LAK ΔSCF on r2SCAN geometries run on Ga2O3 in the amorphous state, metal atom (of those within 4 Å) whose 1s level changes most at an O vacancy (charge +2) (remark: not checked against measurements; a learned potential made the glass; some sites aren't minima in HSE06; some sites include a lasting rearrangement of the glass) finished: dispersion (1 s.d.) of gallium 2p core-level shifts among the 16 such sites occupied by gallium = 0.45 eV
HSE06 ΔSCF on r2SCAN+rVV10 geometries run on α-cristobalite SiO2(101) with 4.9 single silanols per nm², Cl atom (in AlClH2N; bonded to Al) of the adsorbed product of the step O-AlCl2* + NH3 → O-AlCl(NH2)* + HCl (earlier: AlCl3 monomer binds at O-H and loses Cl as HCl), coverage 0.61 per nm² (remark: not checked against measurements; the product may have lower forms) finished: Cl 2p3/2 binding energy shift relative to Cl bonded to Al in gas-phase AlCl3 = -1.37 eV
LAK ΔSCF on r2SCAN geometries run on amorphous oxide of Ga and Zn in the atomic ratio 1:2, Ga atom (neighbours O at 1.80, 1.82 and 1.87 Å; H at 1.69 Å; nearest metal Zn at 3.08 Å; 1.69 Å from the defect) at an O vacancy holding two H (charge +2; as one H on metal and a hydroxyl; the missing O was bonded to 2 Ga and 1 Zn; nearest metals Ga at 1.8 Å, Ga at 1.9 Å, Zn at 2.3 Å, Zn at 2.7 Å and Zn at 3.6 Å) (remark: not checked against measurements; a learned potential made the glass; without the cell's charged background, about 0.2 eV higher per unit of positive charge) finished: gallium 2p core-level binding energy minus its mean value in the film without defects = 0.97 eV
r2SCAN+rVV10 run on tBuNH2 adsorbed on bare RuAl(110), coverage 1.00 per nm², intact finished: shortest adsorbate–surface N–Ru distance = 2.25 angstrom, largest-magnitude change in C-N bond length on adsorption (signed) = 0.029 angstrom, largest-magnitude change in C-H bond length on adsorption (signed) = 0.018 angstrom, largest change in C–C bond distance upon adsorption = -0.012 angstrom
ωB97X-D3(BJ) run on transition state of the gas-phase silylation Ir(acac)(cod) + SiH4 → Ir(SiH3)(cod) + Hacac, singlet path, step 2 of 2; Hacac: acetylacetone (enol), acac: acetylacetonate, cod: 1,5-cyclooctadiene finished: modulus of the imaginary frequency ω‡ = 152 cm-1, d(Ir–H) of the additional bond between the reactants = 1.58 angstrom, Ir–H Mayer BO (additional inter-reactant bond) = 0.76, net charge of the first reactant fragment from Hirshfeld population analysis = 0.12 e
scalar-relativistic r2SCAN run on La + Os system (two neutral atoms in free space), lowest electronic state found, the interaction energy over the bare nuclei's repulsion (remark: not checked against measurements; r2SCAN's free La atom has a configuration that isn't the lowest in CCSD(T); lacks spin-orbit coupling, which matters here) finished: Coulomb screening function at an internuclear distance of 1.8 Å = -4.78e-05, Coulomb screening function at an internuclear distance of 2 Å = -0.000158
harmonic transition-state theory on RPBE//rev-vdW-DF2 run on surface reaction CH3C(C)(CH2)NH2(ads) → CH3C(CH2)NH2(ads) + C(ads) on Mo/N-terminated β-Mo2N(001) finished: base-10 logarithm of the forward reaction rate constant in s⁻¹ at 200 °C = 4.6, base-10 logarithm of the forward reaction rate constant in s⁻¹ at 300 °C = 6.2, base-10 logarithm of the forward reaction rate constant in s⁻¹ at 400 °C = 7.3, log10 of the reverse rate constant in s⁻¹ at 300 °C, per site at unit coverages = 3.0
a collision-limit estimate on CCSD(T)//PBE0-D3(BJ) run on gas-phase reaction SiMe3(NMe2) → SiMe2(NMe2) + Me (remark: not checked against measurements) finished: log10 of the upper-bound first-order rate constant (s⁻¹) in the high-pressure limit at 200 °C = -22.9, log10 of the upper-bound first-order rate constant (s⁻¹) in the high-pressure limit at 300 °C = -15.7, log10 of the upper-bound first-order rate constant (s⁻¹) in the high-pressure limit at 400 °C = -10.6